Formula, Symmetry, System, Theory, Result
trigonal Al8Hf3Sc, P3m1, "Sc_Hf^{0} center (next to 12 Al, 3 Hf and 1 Sc), 36-atom cell, from the pure elements", DFT-PBEsol, formation energy 0.02 eV
UO2F2, R-3m, "sheet, 1 layer", TASK, electron affinity 6.28 eV